| Crystal | Symmetry | Case | Method | Result |
|---|---|---|---|---|
| orthorhombic Ba2ZnS3 | Pnma | (001) surface plane, terminated by Zn over S, from the bulk band edges | HSE06 | ionization energy 5.92 eV |
| monoclinic Ca4InGe4 | C2/c | (001) surface plane, terminated by In over Ca and, on the other side, terminated by Ca over Ca and Ge | r2SCAN | average surface energy 0.88 J/m^2; directionally averaged mean tensile surface stress f 0.5 N/m |